IrBaAgH6 [F-43m], on the lattice of NaBaIrH6 by HSE06 hybrid DFT -> calculated electronic band gap 4.4 eV
Y2Se3 [P21/m] by HSE06 hybrid DFT -> calculated electronic band gap 2.1 eV
ordered Sr0.5Ca0.5PtGa [P-3m1] by HSE06 hybrid DFT -> calculated electronic band gap 0.0 eV
Sn2Ir2Cd [P-3m1] by HISS -> calculated electronic band gap 0.0 eV
ordered Mg0.5Hg0.5S0.25Se0.25Te0.5 [Cmm2], on the lattice of Cd2Hg2SSeTe2 by sX-LDA -> calculated electronic band gap 0.8 eV
SnAu4In3 [Im-3m] by DFT-LDA -> calculated electronic band gap 0.0 eV
PS [C2/c] by DD-RSH-CAM -> calculated electronic band gap 3.8 eV
LaIrGa3 [Fmm2] by DFT (PBEsol) -> calculated electronic band gap 0.0 eV
ordered Rb0.5K1.5ZnAsH [Pm], -1.2% uniaxial strain along [001] by evGW@r2SCAN -> calculated electronic band gap 3.2 eV
MgCdZn2O4 [P-42m] by DD-RSH-CAM+SOC -> calculated electronic band gap 3.8 eV
Cd3SeTe2 [P3m1] by HSE06 hybrid DFT -> calculated electronic band gap 1.1 eV
Y4Se3SCl4 [Fmm2], +1.5% shear strain between [100] and [001] by r2SCAN+D3(BJ)-ATM -> calculated electronic band gap 2.8 eV
BeAg2GeS4 [I-4] by mBEEF -> calculated electronic band gap 2.1 eV
ZrIn3 [I4/mmm], +2.4% biaxial strain in the (001) plane by DFT-LDA -> calculated electronic band gap 0.0 eV
ordered Ba0.5Sr0.5Cl2 [P4/mmm] by DFT-LDA -> calculated electronic band gap 4.7 eV
ZnMgCd4Se5Te [Cm], -3% biaxial strain in the (001) plane by r2SCAN0+SOC -> calculated electronic band gap 2.4 eV
ThCdNAs [R-3m], -0.75% uniaxial strain along [11-20] by HSE06 hybrid DFT -> calculated electronic band gap 1.0 eV
Ga4In2AuAgLa2 [C2], -0.8% biaxial strain in the (001) plane by r2SCAN+SOC -> calculated electronic band gap 0.0 eV
AlCd3ScO6 [R3m] by r2SCANh -> calculated electronic band gap 1.9 eV
ordered Mg0.4Cd0.6S0.4Te0.6 [Imm2] by HSE06 hybrid DFT -> calculated electronic band gap 1.7 eV
MoOBr2I2 [C2/m], +1.5% biaxial strain in the (001) plane, other dimensions held by DFT-LDA -> calculated electronic band gap 0.0 eV
ordered AlAs0.25Sb0.75 [I-42m] by HSE06 hybrid DFT -> calculated electronic band gap 1.7 eV
ordered GaP0.125As0.625Sb0.25 [R3m], on the lattice of Al8PAs5Sb2 by HSE06 hybrid DFT -> calculated electronic band gap 0.3 eV
AlB3N4 [P-43m], -3% uniaxial strain along [111] by CAM-B3LYP -> calculated electronic band gap 8.2 eV